First-principles data

Within SOGGA, Ag2PO4 [Fddd] (remark: doubtful: it includes the strain energy of another functional's geometry) is found to have a formation energy of -1.20 eV/atom.
cubic Gd2O3 was studied in DFT-HSE06, where its formation energy equals -3.56 eV/atom. As measured, it has a formation enthalpy of -1819.6 kJ/mol (298.15 K).
Ag2Ga2Te3Se [Fmm2] was studied in N12, where its formation energy equals -0.25 eV/atom.
Within DFT-PBEsol, La4PS3 [I4/mmm, #139] is found to have a formation energy of -2.11 eV/atom.
Within r2SCAN+rVV10, Cr5Fe3 [Cmmm, #65] (remark: doubtful: the run may have ended in a false, metastable or unconverged electronic or spin state) is found to have a formation energy of 0.18 eV/atom.
CsLiTeBr6 [P312, #149] was studied in DFT-PBEsol, where its formation energy equals -1.13 eV/atom.
Al4InGaP4As2 [Cm] was studied in DFT-HSE06, where its formation energy equals -0.59 eV/atom.
Within PET-MAD-S 1.6+D3(BJ) (machine-learned potential), InGa3TeSe2S [Pm, #6] is found to have a formation energy of -0.61 eV/atom.
W5Ag3 [Immm] was studied in DFT-HSE06 (remark: doubtful: it includes the strain energy of another functional's geometry), where its formation energy equals 0.76 eV/atom.
NiCu4Al5 [P4/mmm, #123] was studied in mBEEF (remark: doubtful: it includes the strain energy of another functional's geometry), where its formation energy equals -0.38 eV/atom.
Within DFT-r2SCAN, Ti4C2SSe [P-6m2, #187] is found to have a formation energy of -1.36 eV/atom.
Fe3Ir3Co8 [Cmmm] was studied in r2SCAN+rVV10 (remark: doubtful: it includes the strain energy of another functional's geometry), where its formation energy equals -0.03 eV/atom.
Within DFT-HSE06, AuTlS2 [P4/mbm, #127] is found to have a formation energy of -0.18 eV/atom.
Within DFT (LDA), Ti2NbSi2 [P4/mbm, #127] (remark: doubtful: it includes the strain energy of another functional's geometry) is found to have a formation energy of -0.83 eV/atom.
RbK2NbO4 [I-42m, #121] was studied in SevenNet-l3i5 (machine-learned potential), where its formation energy equals -2.15 eV/atom.
Mg3Zr4 [I4/mmm, #139] was studied in DFT-r2SCAN, where its formation energy equals -0.02 eV/atom.
Within DFT-PBEsol, Sr3Lu4O9 [R32, #155] is found to have a formation energy of -3.29 eV/atom.
Within DFT-HSE06, LaIrPdGa2 [P4/nmm] (remark: doubtful: it includes the strain energy of another functional's geometry) is found to have a formation energy of -0.90 eV/atom.
lithium niobate-type ZnGeO3 was studied in DFT (LDA), where its formation energy equals -1.88 eV/atom.
Au6Zn8Ga [R-3, #148] was studied in DFT-r2SCAN, where its formation energy equals -0.20 eV/atom.
MgAgBi [F-43m, #216] was studied in DFT-PBEsol, where its formation energy equals -0.15 eV/atom.
Within AM05, TiMo3N4 [P3m1, #156] (remark: doubtful: it includes the strain energy of another functional's geometry) is found to have a formation energy of -0.82 eV/atom.
Hf3TiV2Si4Ge2 [Pmm2] was studied in PET-OMat-S (machine-learned potential), where its formation energy equals -0.35 eV/atom.
Within SevenNet-0 (machine-learned potential), Ti4Mn3Ir [Pmmm, #47] is found to have a formation energy of -0.52 eV/atom.